Simulation summary

With DFT (PBE), we obtain for the (11-20) surface of MnFeSe2 (space group P-3m1) (5.7 Å film) an E$_{vac}$ − E$_{F}$ of 4.70 eV.
With DFT (PBEsol), we obtain for copper incorporated on the iron sublattice (CuFe) in a sheet of iron bromide FeBr$_{2}$ (14.3% Cu-doped) an E$_{vac}$ − E$_{F}$ of 5.25 eV.
Calculations on the (110) face of niobium oxide NbO (space group Pm$\bar{3}$m, no. 221) (t$_{film}$ = 16.8 Å) with DFT (PBEsol) yield an E$_{vac}$ − E$_{F}$ of 3.36 eV.
With DFT (PBEsol), we obtain for the (110) face of Co-Ni-Al compound CoNi$_{2}$Al$_{3}$ (space group P4/mmm, no. 123) (t$_{film}$ = 6.0 Å) an E$_{vac}$ − E$_{F}$ of 4.84 eV.
With DFT (PBEsol), we obtain for the (111) surface of Ag3Pt (space group Pm-3m) (4.6 Å film) an E$_{vac}$ − E$_{F}$ of 5.03 eV.
With RPBE, we obtain for the (11$\bar{2}$0) face of scandium vanadium carbide ScVC$_{2}$ (space group R$\bar{3}$m, no. 166) (t$_{film}$ = 7.7 Å) an E$_{vac}$ − E$_{F}$ of 3.67 eV.
With DFT (PBE), we obtain for the (010) face of Nb-Pt compound NbPt$_{2}$ (space group Immm, no. 71) (t$_{film}$ = 8.0 Å) an E$_{vac}$ − E$_{F}$ of 4.60 eV.
With DFT (PBE), we obtain for the (11-20) surface of LuTe (space group P63/mmc) (10.0 Å film) an E$_{vac}$ − E$_{F}$ of 3.19 eV.
With DFT-LDA, we obtain for the (100) face of Hf-W compound HfW (space group Cmmm, no. 65) (t$_{film}$ = 11.7 Å) an E$_{vac}$ − E$_{F}$ of 3.92 eV.
Calculations on chlorine incorporated on the sulfur sublattice (ClS) in a sheet of GeS (1 out of 16) with DFT (PBE) yield an E$_{vac}$ − E$_{F}$ of 4.06 eV.
Calculations on the (110) face of Co-Pd-Ni compound CoPdNi (space group I4mm, no. 107) (t$_{film}$ = 7.3 Å) with DFT (PBEsol) yield an E$_{vac}$ − E$_{F}$ of 4.96 eV.
Calculations on the (010) surface of Ta2WCN2 (space group Amm2) (7.3 Å film) with DFT (PBEsol) yield an E$_{vac}$ − E$_{F}$ of 4.53 eV.
Measurements on the (001) surface of Ni (Fm-3m) find a work function of 5.22 eV ((001) face). With DFT (PBE), we obtain for fcc Ni(001) surface (t$_{film}$ = 8.8 Å) an E$_{vac}$ − E$_{F}$ of 4.92 eV.
Calculations on Ge$_{2}$SiC(100) surface (space group Pmn2$_{1}$, no. 31) (t$_{film}$ = 7.7 Å) with DFT (PBEsol) yield an E$_{vac}$ − E$_{F}$ of 4.70 eV.
Calculations on the (001) face of molybdenum chromium germanide MoCr$_{2}$Ge$_{6}$ (space group C222, no. 21) (t$_{film}$ = 6.7 Å) with DFT (PBEsol) (remark: doubtful) yield an E$_{vac}$ − E$_{F}$ of 4.57 eV.
Measurements on TiSi2 (Fddd) find a work function of 3.95 eV. With DFT (PBE), we obtain for the (100) surface of C54 TiSi2 (space group Fddd) (3.6 Å film) an E$_{vac}$ − E$_{F}$ of 3.95 eV.